First-principles data

compound  system  method  spin density integrated over the atom's Voronoi cell [electrons]
diamond cubic Si  complex of H in an interstitial position and a substitutional Pd dopant, charge 0, spin 1/2, about C1 symmetry, nucleus: Si with 4 Si at 2.35 to 2.36 Å, 3.85 Å from the atom with the most spin  r2SCAN on HSE06 geometries  0.028